Computed values

## Cs2Ag2ZrTe4 [P4_2/mcm, tetragonal], temperature: 300
Boltzmann equation in PET-MAD, on a structure that the potential relaxed and DFT didn't results
mean phonon thermal conductivity κph at room temperature from the Peierls-Boltzmann equation with a learned interatomic potential: 0.58 W m⁻¹ K⁻¹
lattice thermal conductivity (LTC) along the highest-LTC direction, MLFF-based BTE, 300 K: 0.66 W m⁻¹ K⁻¹
lattice contribution to the thermal conductivity at room temperature, minimized over direction (Boltzmann equation, ML interatomic potential): 0.41 W m⁻¹ K⁻¹
lattice thermal conductivity anisotropy ratio κ_max/κ_min at room temperature (BTE, machine-learned potential): 1.58
average isotopically pure lattice thermal conductivity at room temperature (BTE, machine-learning potential): 0.59 W m⁻¹ K⁻¹
mean ratio of phonon linewidth to phonon frequency at room temperature from the Boltzmann equation with MLIP force constants: 3.8 %